{"formula": "PtNi3Se6", "sg": "No. 146", "xc": "DFT-PBEsol", "stiffness matrix element C33 [GPa]": 125.3, "stiffness matrix element C44 [GPa]": 38.42, "polycrystalline Poisson's ratio ν (Hill average)": 0.359, "polycrystalline longitudinal elastic wave velocity v_l [km/s]": 4.518, "transverse sound velocity v_t of the polycrystalline aggregate [km/s]": 2.118, "θ_D from the mean sound velocity [K]": 273.0}
{"formula": "Nb2MoAlC2", "sg": "No. 186", "xc": "DFT-PBEsol", "stiffness matrix element C33 [GPa]": 367.9, "stiffness matrix element C44 [GPa]": 160.8, "polycrystalline Poisson's ratio ν (Hill average)": 0.237, "polycrystalline longitudinal elastic wave velocity v_l [km/s]": 7.610, "transverse sound velocity v_t of the polycrystalline aggregate [km/s]": 4.465, "θ_D from the mean sound velocity [K]": 629.8}